As measured, TeO2 (P43212) has a = 4.796, c = 7.626 Å (paratellurite, single crystal) and a density of 5.99 g/cm³ (paratellurite, 298 K). Calculations on TeO2 (P43212) with GGA-PBEsol yield a unit cell dimension a of 4.812 Å, a cell length c of 7.455 Å, a D_calc of 6.140 g/cm^3, a mean nearest-neighbour distance of 1.902 Å and a shortest nearest-neighbor distance of 1.902 Å.
Calculations on a germanium-on-thallium substitution in hexagonal TlBi2 (P6/mmm, hexagonal) (substituted fraction x = 1/12) with GGA-PBE yield a unit cell dimension a of 5.740 Å, a cell length c of 3.388 Å, an avg. dopant–NN distance (14 neighbors) of 3.700 Å and a ΔV_atom/V_atom of -0.132 %.
Calculations on orthorhombic Fe3Co (Cmmm, orthorhombic) with GGA-PBE yield a unit cell dimension a of 2.837 Å, a lattice constant b of 4.029 Å, a cell length c of 8.048 Å, a D_calc of 8.175 g/cm^3, a mean nearest-neighbour distance of 2.453 Å and a shortest nearest-neighbor distance of 2.449 Å.
With GGA-PBEsol, we obtain for Na substituting for Ag in Cs2AgBiBr6 (Fm-3m) (1 in 4) a unit cell dimension a of 11.23 Å, an avg. dopant–NN distance (6 neighbors) of 2.807 Å and a ΔV_atom/V_atom of 1.029 %.
Calculations on monoclinic YSc4Al2N7 (Cm, monoclinic) with GGA-PBEsol yield a unit cell dimension a of 10.41 Å, a lattice constant b of 3.151 Å, a cell length c of 9.374 Å, a D_calc of 4.566 g/cm^3, a mean nearest-neighbour distance of 2.119 Å and a lattice angle β of the conventional cell of 95.27 deg.
With GGA-PBE, we obtain for a (10-10) film of Sc2AlN3 (about 8 Å thick ({211} on the underlying cubic axes)) a unit cell dimension a of 3.101 Å, a lattice constant b of 7.539 Å, a mean nearest-neighbour distance of 2.010 Å and a thickness between the outermost atoms of 6.789 Å.
Calculations on an aluminum-on-silicon substitution in rhombohedral GeSiC2 (R3m, rhombohedral) (substituted fraction x = 1/7) with GGA-PBE yield a unit cell dimension a of 3.175 Å, a cell length c of 16.38 Å, an avg. dopant–NN distance (3 neighbors) of 2.033 Å and a ΔV_atom/V_atom of 0.910 %.
With r2SCAN meta-GGA, we obtain for CdZn3O4 (Pm) a unit cell dimension a of 5.370 Å, a lattice constant b of 3.305 Å and a cell length c of 5.823 Å.
With r2SCAN meta-GGA, we obtain for trigonal CdSiNSb (P3m1, trigonal) a unit cell dimension a of 3.881 Å, a cell length c of 6.508 Å, a D_calc of 5.404 g/cm^3, a mean nearest-neighbour distance of 2.075 Å and a shortest nearest-neighbor distance of 1.694 Å.
With PBE+D3(BJ), we obtain for V substituting for Nb in NbMoSe2Te2 (P-6m2) (11.1% V) a unit cell dimension a of 3.480 Å, a cell length c of 12.67 Å, an avg. dopant–NN distance (6 neighbors) of 2.529 Å and a ΔV_atom/V_atom of -0.348 %.
Calculations on trigonal InAlN2 (P3m1, trigonal) with GGA-PBEsol yield a unit cell dimension a of 3.307 Å, a cell length c of 5.449 Å, a D_calc of 5.463 g/cm^3, a mean nearest-neighbour distance of 1.953 Å and a shortest nearest-neighbor distance of 1.866 Å.
Calculations on a chlorine-on-oxygen substitution (next to 5 Ca and 1 Cd) in orthorhombic Ca3CdO4 (Cmmm, orthorhombic) (substituted fraction x = 1/16) with r2SCAN meta-GGA yield a unit cell dimension a of 6.855 Å, a lattice constant b of 9.727 Å, a cell length c of 3.449 Å, an avg. dopant–NN distance (6 neighbors) of 2.637 Å and a ΔV_atom/V_atom of 5.155 %.
With GGA-PBEsol, we obtain for monoclinic CdZn4O5 (Cm, monoclinic) a unit cell dimension a of 5.667 Å, a lattice constant b of 3.272 Å and a cell length c of 13.75 Å.
Calculations on Sn2GeSiO8 (Pmmm) with GGA-PBEsol yield a unit cell dimension a of 3.008 Å, a lattice constant b of 6.415 Å, a cell length c of 6.520 Å, a D_calc of 6.153 g/cm^3, a mean nearest-neighbour distance of 1.908 Å and a mean Sn–neighbor distance (6 nearest neighbors) of 2.012 Å.
Calculations on a bismuth-on-selenium substitution in a sheet of In3AlGa2S3Se3 (substituted fraction x = 1/9) with GGA-PBEsol yield a unit cell dimension a of 6.510 Å, a thickness between the outermost atoms of 5.687 Å, an avg. dopant–NN distance (3 neighbors) of 2.882 Å and a relative variation of the area per atom of -0.610 %.
Calculations on an iron-on-nickel substitution in hexagonal nickel antimonide (doped with 25% iron) with GGA-PBEsol yield a unit cell dimension a of 3.884 Å, a cell length c of 5.110 Å, an avg. dopant–NN distance (8 neighbors) of 2.557 Å and a ΔV_atom/V_atom of -0.900 %.
With GGA-PBEsol, we obtain for orthorhombic RbKGa2H8 (Cmmm, orthorhombic) a unit cell dimension a of 7.449 Å, a lattice constant b of 7.455 Å, a cell length c of 5.224 Å, a D_calc of 3.115 g/cm^3, a mean nearest-neighbour distance of 1.924 Å and a mean Ga–neighbor distance (6 nearest neighbors) of 1.800 Å.
Calculations on BiSbTe3 (P2/m) with PBE+D3(BJ) yield a unit cell dimension a of 7.502 Å, a lattice constant b of 4.320 Å, a cell length c of 10.46 Å, a D_calc of 7.189 g/cm^3, a mean nearest-neighbour distance of 3.048 Å and a lattice angle β of the conventional cell of 103.4 deg.
With rev-vdW-DF2, we obtain for a bismuth-on-tin substitution (site 2 of 5) in tetragonal PbSn5O6 (P4mm, tetragonal) (doped with 20% bismuth) a unit cell dimension a of 3.883 Å, a cell length c of 14.29 Å, an avg. dopant–NN distance (4 neighbors) of 2.279 Å and a ΔV_atom/V_atom of -2.313 %.
Calculations on rhombohedral Li2TaNbO6 (R-3, rhombohedral) with GGA-PBE yield a unit cell dimension a of 5.208 Å, a cell length c of 13.85 Å and a D_calc of 5.875 g/cm^3.
With GGA-PBEsol, we obtain for GaAl2B2N5 (Cm) a unit cell dimension a of 14.96 Å, a lattice constant b of 2.873 Å, a cell length c of 4.183 Å and a lattice angle β of the conventional cell of 106.2 deg.
Calculations on orthorhombic InGa2N3 (Cmc2_1, orthorhombic) with GGA-PBEsol yield a unit cell dimension a of 9.905 Å, a lattice constant b of 5.713 Å, a cell length c of 5.335 Å, a D_calc of 6.519 g/cm^3, a mean nearest-neighbour distance of 1.982 Å and a shortest nearest-neighbor distance of 1.947 Å.
With GGA-PBE, we obtain for rhombohedral Mg2SSe (R-3m, rhombohedral) a unit cell dimension a of 3.793 Å and a cell length c of 18.59 Å.
Calculations on hexagonal LiCNS (P6_3mc, hexagonal) with GGA-PBEsol yield a unit cell dimension a of 4.167 Å and a cell length c of 10.81 Å.